Fm-3m Pt(110) on Pm-3m Ca3PN(110) / r²SCAN+rVV10 / d_min (film–substrate): 2.08 Å / interface dipole: 3.47 eV
Fm-3m Au(111) on Fm-3m Xe(111) / r²SCAN+rVV10 / d_min (film–substrate): 3.61 Å / interface dipole: 0.586 eV
MgCu2-type YPt2(111) on an InSe(0001) [P6_3/mmc] substrate / r²SCAN+rVV10 / d_min (film–substrate): 2.43 Å / interface dipole: -1.48 eV
hexagonal Mg(0001) on a cubic NaF(100) substrate / r²SCAN+rVV10 / d_min (film–substrate): 2.15 Å / interface dipole: 2.14 eV
R32 Ni3S2(10-11) on Pm-3m SrTiO3(100) / r²SCAN+rVV10 / d_min (film–substrate): 2.06 Å / interface dipole: 2.74 eV
hexagonal Zn(0001) on a cubic SrO(100) substrate / r²SCAN+rVV10 / d_min (film–substrate): 2.03 Å / interface dipole: 2.10 eV
full-Heusler Co2MnGe(111) on a rhombohedral Bi2Se3(0001) substrate / r²SCAN+rVV10 / d_min (film–substrate): 2.45 Å / interface dipole: -0.421 eV
cubic Ca(111) on an InSe(0001) [P6_3/mmc] substrate / r²SCAN+rVV10 / d_min (film–substrate): 2.82 Å / interface dipole: -2.50 eV